[PBE0-D3(BJ)] gaseous RuCp2: permanent electric dipole moment = 0.00 D, HOMO energy, E_HOMO = -6.02 eV, calculated ε_LUMO − ε_HOMO = 5.87 eV, vibrational zero-point energy = 446.1 kJ mol⁻¹, entropy at 298 K and standard pressure = 363 J/(mol K), strongest IR band position (harmonic) = 829 cm⁻¹
[RPBE//rev-vdW-DF2] Rh(CH3)(PF3)2 on the (111) surface of rhodium (remark: the same calculation in rev-vdW-DF2 missed its lab check): ΔE_f (vs. Rh(s), CH4(g), HF(g), PH3(g), H2(g)) = -2.07 eV